Calculated properties

Ba2OSe (space group P4/mmm, No. 123) / SCAN (remark: doubtful: it includes the strain energy of another functional's geometry) / energy of mixing from BaO and BaSe in the Fm-3m structure: 332 meV/atom